First-principles data

an O vacancy near the interface of amorphous Al2O3 on amorphous InGaZn4O7, 0.4 Å into the amorphous Al2O3 from interface 2, at a site bonded to 2 Al + 1 In
functional: TASK
remark: one site in one model; a nearby site is lower; a lower state of another sort isn't counted; includes a wider rearrangement of the stack; not converged with the cell's size; an unsure charge correction; a lower structure may be missing; the same calculation in HSE06 missed its lab check
transition level above valence band of amorphous InGaZn4O7 (+2/0): 1.89 eV

O vacancy with added H and F near the interface of amorphous HfO2 on amorphous InGaZn4O7, in the amorphous HfO2, 0.2 Å away from interface 1
functional: DFT (r2SCAN)
remark: one site in one model; one charge is only metastable; includes a wider rearrangement of the stack; the same calculation in HSE06 missed its lab check
transition level above valence band of amorphous InGaZn4O7 (+2/0): 2.87 eV